Simulation summary

With B3LYP-D4/C-PCM with 12 explicit outer waters, we obtain for [SnCl2(H2O)2] dissolved in water (seesaw geometry, singlet state) a ⟨d(Sn–Cl)⟩ of 2.579 Å, an average Sn–OH₂ bond length of 2.583 Å, a total number of HBs donated to the outer solvating waters of 4 and a number of H-bonds accepted from outer-shell waters of 5.